Simulation summary

rhombohedral GeTe by DFT-PBE -> elastic Debye temperature 220.0 K [experimental value: Debye temperature 205 K (trigonal, distorted NaCl, calorimetric, three-dimensional Debye fit, 50 K to room temperature)]
CaSrZr2O6 [Cmmm] by DFT-PBEsol -> elastic Debye temperature 601.5 K